Calculated properties

When Ga2Al2Te5Se (space group P1) is calculated with DFT-HSE06, the formation energy per atom is -0.54 eV per atom.